We ran LAK on r2SCAN geometries on an O atom (bonded to 1 In, 1 Ga and 2 Zn at 1.88 to 2.18 Å) in a-InGaZnO₄ obtained at a quenching rate of 270 K ps⁻¹ (pristine structure from quench run 3) (remark: such values missed their lab check; a learned potential made the glass) and found that its electric quadrupole coupling constant C_Q of the O-17 nucleus is 2.27 MHz.